When NbPt2Al (space group P4/mmm) is calculated with AM05, the formation energy per atom is -0.8 eV atom⁻¹.
We ran DFT-r2SCAN on CaNaRbH4 (space group No. 107) and found that its formation energy per atom is -0.3 eV atom⁻¹.
We ran DFT-HSE06 on SnHf2S3Te3 (space group No. 156) (remark: doubtful: it includes the strain energy of another functional's geometry) and found that its formation energy per atom is -0.9 eV atom⁻¹.
When B2NP (space group No. 122) is calculated with DFT-PBEsol, the formation energy per atom is -0.5 eV atom⁻¹.
We ran DFT-r2SCAN on Sn2SeS3 (space group No. 5) and found that its formation energy per atom is -0.4 eV atom⁻¹.
We ran DFT (LDA) on Cu2STe (space group No. 122) (remark: doubtful: it includes the strain energy of another functional's geometry) and found that its formation energy per atom is -0.1 eV atom⁻¹.
We ran DFT (LDA) on YAgOSe (space group R-3m) and found that its formation energy per atom is -2.1 eV atom⁻¹.
We ran optB86b-vdW on HgCu2LaSi (space group No. 107) (remark: doubtful: it includes the strain energy of another functional's geometry) and found that its formation energy per atom is -0.4 eV atom⁻¹.
We ran r2SCAN+D3(BJ)+SOC on MoNbV2C3 (space group No. 160) and found that its formation energy per atom is -0.4 eV atom⁻¹.
We ran DFT-r2SCAN on Na7LiO4 (space group Imm2) and found that its formation energy per atom is -1.3 eV atom⁻¹.
When BaSr4Te5 (space group No. 139) is calculated with DFT-PBEsol, the formation energy per atom is -1.7 eV atom⁻¹.
When AuPtSr4 (space group No. 123) is calculated with DFT-HSE06, the formation energy per atom is -0.6 eV atom⁻¹.